Calculated properties

At the WC level, ScMoV4 (F-43m) shows a calculated electronic band gap of 0.00 eV.